First-principles data

| Formula | Space group | measured | Functional | Remark | Formation energy [eV per atom] |
|---|---|---|---|---|---|
| CuSn₃Sr | I4mm | - | rSCAN | - | -0.32 |
| CaMg₂Pt₂ | I4/mmm | - | DFT-HSE06 | - | -0.85 |
| Ca₄LaMg | P4/mmm | - | SevenNet-0 (machine-learned potential) | - | 0.00 |
| CdHgC4N4S4 | I-4 | - | MACE-MPA-0 (machine-learned potential) | doubtful: it relaxed to a cell whose proportions differ from the given one's by over 8% | 0.10 |
| CaTlO6Cl | P312 | - | r2SCAN+D3(BJ)-ATM | - | -0.53 |
| L12 TiPt3 | Pm-3m | - | rSCAN | - | -0.90 |
| MgNaSb | P4/nmm | - | LAK | - | -0.54 |
| MgAgCl3 | P-31m | - | r2SCAN-L | - | -1.46 |
| ZrTi2VGe2 | P4mm | - | DFT-r2SCAN | - | -0.53 |
| BaLa₂O₄ | Fd3̄m | - | optB88-vdW | doubtful: it includes the strain energy of another functional's geometry | -3.50 |
| FLuSe | P4/nmm | - | rev-vdW-DF2 | - | -2.83 |
| Ti3RuCd2 | P4/mmm | - | r2SCAN+D3(BJ) | - | -0.25 |
| MgBi2O4 | C2/m | - | DFT-PBEsol | - | -1.64 |
| BaZn4Ge2Si | P4/mmm | - | SevenNet-l3i5 (machine-learned potential) | - | -0.22 |
| ordered ZnSn₀.₅Si₀.₅As₂ | I4̄2m | - | DFT (LDA) | - | -0.15 |
| Cu₃Zn | Pmm2 | Cu3Zn (phase not stated): formation enthalpy -30.1 kJ/mol (298 K) | revTPSS | doubtful: it includes the strain energy of another functional's geometry | -0.06 |